Simulation summary

Crystal & Space group & Case & Theory & Remark & Surface energy γ [J m⁻²] & experiment \\
\hline
Ge3Si2C & Imm2 & (100) surface, 7.3 Å film & PW91 & doubtful: it includes the strain energy of another functional's geometry & 1.1 & - \\
In5As2Sb3 & I-4m2 & (100) surface, 9.2 Å film & LAK & doubtful: it includes the strain energy of another functional's geometry & 0.5 & - \\
L10 PdPt(101) & - & 13.5 Å film & DFT (PBE) & doubtful: it includes the strain energy of another functional's geometry & 1.4 & - \\
ferrite (Fe) & - & (110) surface plane, 10.0 Å film & MACE-MPA-0 (machine-learned potential) & - & 2.3 & Fe (δ, Im-3m): mean surface energy = 2.08 J/m² (at the melting point) \\
orthorhombic HfTiSi2(010) & Pmc21, orthorhombic & 10.2 Å film & DFT (PBEsol) & - & 2.6 & - \\
CrFe2Al & Fm-3m & (110) surface, 4.0 Å film & DFT (PBEsol) & doubtful & 2.5 & - \\
InAlAsSb & R3m & (11-20) surface, 6.5 Å film & DFT (PBE) & - & 0.4 & - \\
cubic KBH4 & F-43m & (110) surface, 7.1 Å film & r2SCAN meta-GGA & doubtful: it includes the strain energy of another functional's geometry & 0.3 & - \\
tetragonal ZrO2(101) & P42/nmc, tetragonal & 14.7 Å film & r2SCAN+D3(BJ) & - & 1.5 & ZrO2 (tetragonal, P42/nmc): mean surface energy = 0.9 J/m² (nanostructure, surface enthalpy, nanocrystalline samples, area from XRD crystallite size, oxide melt solution calorimetry) \\
rhombohedral CsRbClI(11-20) & R3m, rhombohedral & 5.1 Å film & DFT (PBEsol) & doubtful: it includes the strain energy of another functional's geometry & 0.1 & - \\
monoclinic Al4P3As(010) & Cm, monoclinic & 7.8 Å film & DFT (PBEsol) & - & 0.9 & - \\
Sr2FeO3Cl & P4/nmm & (100) surface, 3.9 Å film & DFT (PBEsol) & not the ground state & 0.7 & - \\
orthorhombic Zn5S3SeTe(100) & Imm2, orthorhombic & 6.0 Å film & PET-MAD-S 1.6+D3(BJ) (machine-learned potential) & - & 0.6 & - \\
rhombohedral NaYAsBr(11-20) & R3m, rhombohedral & 4.1 Å film & PET-OMat-S (machine-learned potential) & - & 0.5 & - \\
trigonal TiTaNbC3(11-20) & P3m1, trigonal & 4.6 Å film & PET-MAD-S 1.6 (machine-learned potential) & - & 3.9 & - \\
t-LaVO4(110) & - & 7.9 Å film & DFT (PBEsol) & - & 0.7 & - \\